DFT results

Sr3Mn2O7 (space group I4/mmm), neutral O vacancy (site 2 of 3), 48-atom cell
functional: PBEsol+DMFT
remark: not the ground state
largest screened d-shell local moment in the paramagnetic phase: 3.998 Bohr magnetons
maximum equal-time d-shell moment: 4.113 Bohr magnetons

stannite Cu2HgSnTe4, nickel dopant on a tin site, 1 out of 4
functional: PBEsol+DMFT
largest screened d-shell local moment in the paramagnetic phase: 0.292 Bohr magnetons
maximum equal-time d-shell moment: 0.996 Bohr magnetons

Fe7PtNi6 (space group No. 123)
functional: PBEsol+DMFT
largest screened d-shell local moment in the paramagnetic phase: 2.243 Bohr magnetons
maximum equal-time d-shell moment: 2.602 Bohr magnetons

Hf5TiN6 (space group No. 10)
functional: PBEsol+DMFT
largest screened d-shell local moment in the paramagnetic phase: 0.163 Bohr magnetons
maximum equal-time d-shell moment: 1.458 Bohr magnetons

Pt10NiPd (space group No. 8)
functional: PBEsol+DMFT
largest screened d-shell local moment in the paramagnetic phase: 0.609 Bohr magnetons
maximum equal-time d-shell moment: 1.064 Bohr magnetons
ratio of the quasiparticle effective mass to the band mass: 1.174

HfCrP, (001)-oriented film, with a thickness of about 8 Å
functional: PBEsol+DMFT
largest screened d-shell local moment in the paramagnetic phase: 0.442 Bohr magnetons
maximum equal-time d-shell moment: 2.069 Bohr magnetons
ratio of the quasiparticle effective mass to the band mass: 1.302

1T-zirconium ditelluride, iron dopant on a zirconium site, 1 out of 9
functional: PBEsol+DMFT
largest screened d-shell local moment in the paramagnetic phase: 2.393 Bohr magnetons
maximum equal-time d-shell moment: 2.649 Bohr magnetons

Mn4CrO8 (space group C2/m), neutral Cr-on-Mn antisite (site 1 of 3), 26-atom cell
functional: PBEsol+DMFT
remark: not the ground state
largest screened d-shell local moment in the paramagnetic phase: 4.817 Bohr magnetons
maximum equal-time d-shell moment: 4.835 Bohr magnetons